First-principles data

Calculations on Pd4NiPt (space group P1) with GGA-PBEsol (remark: doubtful: the cell and its end members may not have kept one structure) yield an E_mix (ref. Pd2Ni and Pd2Pt, both C2/m) of 23.15 meV atom⁻¹.